tetragonal ordered PbZr0.5Ti0.5O3 [P4mm, #99], -3% equibiaxial strain in (100)
functional: DFT (PBEsol)
hole mass (harmonic mean over directions): 0.491 m_e
energy relative to the unstrained cell: 18.26 meV/atom
mean in-plane stress, positive in tension: -7.318 GPa

cubic BTO, sheared by +3.6% between the [110] and [001] axes
functional: DFT (PBE)
remark: doubtful
hole mass (harmonic mean over directions): 1.261 m_e

Sr6SiGeO2 [Pmma], +0.8% biaxial strain in the (001) plane
functional: DFT (PBE)
remark: doubtful: the gap is so narrow that the bands may be inverted
hole mass (harmonic mean over directions): 0.104 m_e

hexagonal ordered In0.5Ga0.5S [P-6m2, #187]
functional: DFT-LDA
hole mass (harmonic mean over directions): 0.288 m_e

orthorhombic SiO2 (silica) [Ama2, #40], -2% equibiaxial strain in (100)
functional: DFT (PBEsol)
remark: doubtful
hole mass (harmonic mean over directions): 4.488 m_e

rhombohedral ordered K0.5Li0.5NbO3 [R32, #155]
functional: DFT (PBE)
hole mass (harmonic mean over directions): 2.048 m_e

Ga5AlAs6 [Cm], +1% biaxial strain in the (001) plane, other dimensions held
functional: r2SCAN meta-GGA
hole mass (harmonic mean over directions): 0.150 m_e
energy relative to the unstrained cell: 2.276 meV/atom
mean in-plane stress, positive in tension: 1.682 GPa

marcasite-type osmium diantimonide, +2% strain along the [100] axis, no transverse cell relaxation
functional: GLLB-SC
hole mass (harmonic mean over directions): 0.375 m_e

BaPbZr2O6 [I-42m]
functional: revTPSS
hole mass (harmonic mean over directions): 1.181 m_e

orthorhombic ordered Cd0.25Hg0.25Mg0.5Se [Pmm2, #25]
functional: r2SCAN meta-GGA
remark: doubtful
hole mass (harmonic mean over directions): 0.348 m_e

SbS2 [C2/c]
functional: DFT (PBEsol)
remark: doubtful: the gap is so narrow that the bands may be inverted
hole mass (harmonic mean over directions): 0.812 m_e

monoclinic TaNbS5 [Cm, #8]
functional: DFT (PBE)
hole mass (harmonic mean over directions): 1.004 m_e

Ti3SiO8 [Cmmm], +1.2% shear strain between [010] and [100]
functional: GFN1-xTB (tight binding)
hole mass (harmonic mean over directions): 1.013 m_e
energy relative to the unstrained cell: 0.271 meV/atom
shear stress: 0.804 GPa

chalcopyrite beryllium silicon nitride [I-42d, #122]
functional: mBJ
remark: doubtful
hole mass (harmonic mean over directions): 0.738 m_e

tetragonal CdZnTiSe4 [I-4, #82], +3% biaxial (001) strain at constant perpendicular cell length
functional: DFT (PBEsol)
hole mass (harmonic mean over directions): 1.035 m_e
energy relative to the unstrained cell: 9.222 meV/atom
mean in-plane stress, positive in tension: 2.000 GPa

trigonal AlBNP [P3m1, #156], -1% equibiaxial strain in (0001)
functional: DFT (PBEsol)
hole mass (harmonic mean over directions): 0.392 m_e
energy relative to the unstrained cell: 3.231 meV/atom
mean in-plane stress, positive in tension: -4.538 GPa

2H-SnS2 [P-3m1], +1.6% biaxial strain in the (0001) plane, other dimensions held
functional: PBEsol+D3
hole mass (harmonic mean over directions): 0.429 m_e
energy relative to the unstrained cell: 5.509 meV/atom
mean in-plane stress, positive in tension: 2.547 GPa

BaCaHf2O6 [P4/mmm]
functional: AM05
remark: doubtful
hole mass (harmonic mean over directions): 1.261 m_e

rhombohedral ordered Ga0.5Al0.5P [R3m, #160], under uniaxial strain of +3% in the [1-100] direction
functional: GLLB-SC
hole mass (harmonic mean over directions): 0.300 m_e

trigonal Sc5AlN6 [P31m, #157]
functional: WC
hole mass (harmonic mean over directions): 0.370 m_e

rhombohedral ordered InAl0.5Ga0.5O3 [R3, #146], sheared by +0.75% between the [1-100] and [0001] axes
functional: GLLB-SC
remark: doubtful
hole mass (harmonic mean over directions): 1.828 m_e

rhombohedral Sc2In3Al2N7 [R3m, #160]
functional: DFT (PBEsol)
remark: doubtful
hole mass (harmonic mean over directions): 0.585 m_e

tetragonal Ga2S2Te [I4_1md, #109], +1.2% equibiaxial strain in (001)
functional: DFT (PBEsol)
remark: doubtful
hole mass (harmonic mean over directions): 0.515 m_e

tetragonal Ca3HfTiO7 [I4mm, #107]
functional: DFT (PBEsol)
hole mass (harmonic mean over directions): 1.326 m_e

hexagonal ordered W0.5Mo0.5Se2 [P-6m2, #187], -1.6% equibiaxial strain in (0001)
functional: DFT-LDA
hole mass (harmonic mean over directions): 1.018 m_e
energy relative to the unstrained cell: 8.164 meV/atom
mean in-plane stress, positive in tension: -4.111 GPa

rhombohedral HfSiC2 [R3m, #160], under uniaxial strain of +0.5% in the [1-100] direction
functional: r2SCAN meta-GGA
remark: doubtful
hole mass (harmonic mean over directions): 1.095 m_e

monoclinic ZrI4 (zirconium tetraiodide) [P2/c, #13]
functional: r2SCAN+D3(BJ)
hole mass (harmonic mean over directions): 0.727 m_e

monoclinic Mg3Al2N4 [C2/c, #15]
functional: GLLB-SC
hole mass (harmonic mean over directions): 0.800 m_e

trigonal MgZn2O3 [P3m1, #156], under uniaxial strain of -3% in the [1-100] direction
functional: DFT (PBEsol)
hole mass (harmonic mean over directions): 0.803 m_e
energy relative to the unstrained cell: 4.054 meV/atom
uniaxial stress, positive in tension: -3.401 GPa

tetragonal CsBrF [I4/mmm, #139], -1.5% equibiaxial strain in (001)
functional: DFT (PBEsol)
remark: doubtful
hole mass (harmonic mean over directions): 2.543 m_e

rhombohedral ordered Mg0.5Zn0.5SiO3 [R3, #146]
functional: DFT (PBEsol)
remark: doubtful
hole mass (harmonic mean over directions): 2.117 m_e

monoclinic ordered Ge0.5Si0.5O2 [P2_1, #4]
functional: r2SCAN+D3(BJ)
remark: doubtful
hole mass (harmonic mean over directions): 2.774 m_e